DFT results

Sc2TiZn3 (No. 65)
functional: DFT-r2SCAN
cell volume per atom: 17.4 Å^3/atom

ScPdAs (No. 216)
functional: SevenNet-l3i5+D3(BJ) (machine-learned potential)
formation enthalpy: -1.02 eV per atom

RuNiGaMg (No. 47)
functional: PET-OMat-S (machine-learned potential)
compression modulus: 143 GPa

Ag2FeSiS4 (No. 42)
functional: DFT-r2SCAN
compression modulus: 68 GPa

TaNiSi (No. 216)
functional: DFT-r2SCAN
remark: without LO-TO splitting
highest optical phonon frequency at Γ: 306 cm-1

Cs2SrMg2S4 (No. 12)
functional: DFT (LDA)
formation enthalpy: -1.66 eV per atom

Mo5Pt3 (No. 65)
functional: DFT-PBEsol
compression modulus: 296 GPa

CaMgCu (No. 129)
functional: DFT-PBEsol
formation enthalpy: -0.07 eV per atom

BaCuZnIn (No. 160)
functional: BLYP
formation enthalpy: -0.27 eV per atom

ZrS2 (zirconium disulphide) (No. 166), biaxially strained by -2% in the (0001) plane
functional: r²SCAN+D3(BJ)
total energy per atom referenced to zero strain: 10.17 meV atom⁻¹
average in-plane stress (tensile positive): -3.581 GPa

Sr2HfS4 (Pbam)
functional: DFT-PBEsol
cell volume per atom: 24.1 Å^3/atom

Mg3CdTe4 (P-43m), -1.5% uniaxial strain along [111]
functional: OFR2
cell volume per atom: 33.0 Å^3/atom